Task: estimate the r²SCAN result for TbScS3 (space group Pnma).
Answer: bulk modulus 82 GPa

Q: What does r²SCAN give for CsBaNbS4 (space group P21/m)?
A: The calculated least direct gap is 2.69 eV.